First-principles data

With DFT-r2SCAN, we obtain for CuBSeS in Cc a net spin moment of 0.0 μB/atom.
Calculations on MgZn3 in Pm-3m with DFT-PBEsol yield a net spin moment of 0.0 μB/atom.
Calculations on HfTiCuGa2Al3 in Pmm2 with DFT-PBEsol yield a net spin moment of 0.0 μB/atom.
Calculations on AgCuAl2Te4 in I-4 with r2SCAN+rVV10 yield a net spin moment of 0.0 μB/atom.
With DFT-r2SCAN, we obtain for Ba3SnS in R3c a net spin moment of 0.0 μB/atom.
Calculations on VW6O12 in R-3 with DFT-r2SCAN yield a net spin moment of 0.0 μB/atom.
Calculations on La12Cu6O25 in C2 with r2SCAN+U yield a net spin moment of 0.0 μB/atom.
Calculations on Sr3W2O9 in C2 with r2SCANh yield a net spin moment of 0.0 μB/atom.
Calculations on Mg3PbO in Pm-3m with r2SCAN+rVV10 yield a net spin moment of 0.0 μB/atom.
Calculations on (OF2)(SF6) in P1 with r2SCAN+rVV10 yield a net spin moment of 0.0 μB/atom.
Calculations on Na3Ga2V3O12 in C2/c with r2SCAN+U yield a net spin moment of 0.0 μB/atom.
With HSEsol, we obtain for Th3P4-type Th3Sb4 a net spin moment of 0.0 μB/atom.
Calculations on Y2CTe in Fd-3m with DFT-r2SCAN yield a net spin moment of 0.0 μB/atom.
Calculations on SrLa3Te4 in Pm-3m with DFT-PBEsol yield a net spin moment of 0.0 μB/atom.
Calculations on Sc3TiN4 in Pm-3m with DFT-r2SCAN yield a net spin moment of 0.0 μB/atom.
Calculations on NaTmZnS3 in R3m with r2SCAN+rVV10 (remark: 4f moments left out) yield a net spin moment of 0.0 μB/atom.
With DFT-r2SCAN, we obtain for SrPbDyTaO6 in P21/c (remark: 4f moments left out) a net spin moment of 0.0 μB/atom.
Calculations on BaSrHgSn in P4/nmm with r2SCANh yield a net spin moment of 0.0 μB/atom.
With HSE06+D3, we obtain for GaAlTe2 in R3m a net spin moment of 0.0 μB/atom.
Calculations on Cu2CdSiS4 in Pc with DFT-HSE06 yield a net spin moment of 0.0 μB/atom.
Calculations on ditantalum nitride (Ta2N) in Pnnm with DFT-r2SCAN yield a net spin moment of 0.0 μB/atom.
With DFT-r2SCAN, we obtain for Zr5Zn4 in I4/mmm a net spin moment of 0.0 μB/atom.
Calculations on TaCu3Po4 in Pc with DFT-r2SCAN yield a net spin moment of 0.0 μB/atom.
With r2SCAN+rVV10, we obtain for MgAl2B2 in P-3m1 a net spin moment of 0.0 μB/atom.
With DFT-r2SCAN, we obtain for GaSiPN4 in R3 a net spin moment of 0.0 μB/atom.
Calculations on indium monosulfide (InS) in C2/c with DFT-r2SCAN yield a net spin moment of 0.0 μB/atom.
With r2SCAN+rVV10, we obtain for bismuth(III) sulfide (Bi2S3) in P-3m1 a net spin moment of 0.0 μB/atom.
With DFT-r2SCAN, we obtain for RbKCa2W2Re2O16 in P2 a net spin moment of 0.0 μB/atom.
With DFT-r2SCAN, we obtain for Hg2SnP2Se in I-4m2 a net spin moment of 0.0 μB/atom.
With r2SCAN+rVV10, we obtain for Cu7Ni2Te12 in Pm a net spin moment of 0.0 μB/atom.
With r2SCAN+D4, we obtain for ScHf in P4/nmm (remark: the magnetic order is undecided) a net spin moment of 0.0 μB/atom.
Calculations on YGeSbTe4 in Cm with DFT-r2SCAN yield a net spin moment of 0.0 μB/atom.